DFT results

When IrPt3Ni4Si8 (space group Pm) is calculated with PBE, the V/N is 13.8 Å³/atom.
We ran PBE on SnCdSeTe (space group P4/mmm) and found that its average DOS within approximately ±0.2 eV of the Fermi level is 0.220 states/eV per atom and its avg. Fermi velocity v_F is 6.649 10⁵ m/s.
We ran rev-vdW-DF2 on NbMoSe3Te (space group P3m1) and found that its density is 6.874 g/cm3, its average nearest-neighbor distance is 2.607 Å, its cell parameter a is 3.438 Å, its length of lattice vector c is 13.06 Å and its average Nb-site bond length (6 nearest neighbors) is 2.604 Å.
We ran PBEsol on antiperovskite Sr3PbO (space group Pm-3m) and found that its ΔH_f is -1.53 eV/atom.
We ran PBEsol on beta-silicon nitride and found that its electron effective mass is 0.50 m_0. In experiments on Si3N4 (amorphous), the electron mass is 0.5 m_e (film, approximate value).
We ran PET-MAD-S 1.6 (machine-learned potential) on TiGe (space group R-3m) and found that its V/N is 16.4 Å³/atom.
We ran PBEsol on Rb2WO4 (space group C2/m) (+2.25% biaxial strain in the (001) plane) and found that its strain-induced change in total energy is 2.889 meV per atom and its average in-plane stress (σ_xx + σ_yy)/2 (tensile > 0) is 1.124 GPa.
When Li2VOF4 (space group Cmcm) is calculated with r²SCAN, the magnetic moment per atom is 0.12 Bohr magnetons per atom.